| compound | space group | case | functional | result | experiment |
|---|---|---|---|---|---|
| Al8 Mo2 Nb1 | - | thin (100)-oriented layer, around 14 Å in thickness, indices relative to the ordered structure's axes, outermost Al exchanged for Co | PBEsol | average nearest-neighbour interatomic distance 2.588 angstrom; thickness between the outermost atoms 12.52 angstrom; minimum distance d_min from a substitution site to any atom in the rest of the slab 2.400 angstrom | - |
| Cd3 Pb4 S5 Te2 | Cm | - | PBEsol | E_form -0.5 eV per atom | - |
| C15 YbCo₂ | - | Ni on the Co site, substituted fraction x = 1/16 | PBEsol | a-axis lattice constant 7.005 angstrom; ⟨d⟩ from the doped site to its 6 NNs 2.500 angstrom; relative change in mean atomic volume -0.009 % | - |
| Ba1 In1 P1 | - | thin (100)-oriented layer, around 8 Å in thickness, indices relative to the ordered structure's axes, outermost Ba exchanged for Ca | HSEsol | calculated energy band gap 0.0 eV | - |
| Br4 Cl2 Cs2 Po1 | I4/mmm | Sb on the Po site, substituted fraction x = 1/4 | PBEsol | net spin magnetisation per cell 1 μB; max. atomic spin moment ms 0.177 μB | - |
| Ag1 O2 Rb1 | Cmcm | - | HSE06 | a-axis lattice constant 4.720 angstrom; b-axis lattice constant 12.41 angstrom; unit-cell edge length c 5.907 angstrom | - |
| Ni1 Ti1 | Pnma | (010) surface, d_slab = 4.1 Å | HSE06 | work function 4.3 eV | - |
| Ag1 Pd2 Sc2 | P4/mbm | Ni on the Pd site, substituted fraction x = 1/12 | r2SCAN | a-axis lattice constant 7.389 angstrom; unit-cell edge length c 3.335 angstrom; ⟨d⟩ from the doped site to its 9 NNs 2.689 angstrom; relative change in mean atomic volume -1.076 % | - |
| C4 Mo1 Ti2 V1 | R3m | (11-20) surface, d_slab = 7.5 Å | LDA | work function 4.3 eV | - |
| Mo3 S10 Ta2 | - | neutral antisite S on the Mo sublattice (site 3 of 3) in a sheet, 30-atom cell, μi = μi(pure element) | r2SCAN+D3(BJ)-ATM | ΔEf 5.3 eV | - |
| Sr3Al2MoO9 | P-3m1 | neutral Mo-on-Al antisite, 45-atom cell | DD-r2SCANH | calculated max. energy gap near EF 1.719 eV; calculated energy gap between occupied and unoccupied states 1.294 eV; net spin magnetisation per cell 3 μB; max. atomic spin moment ms 0.737 μB | - |
| wurtzite MgSe | P63mc | Sb substituting for Se, 1 in 24 | AM05 | calculated max. energy gap near EF 1.530 eV; calculated energy gap between occupied and unoccupied states 0.275 eV | undoped MgSe (zincblende, F-43m): band gap = 4.0 eV |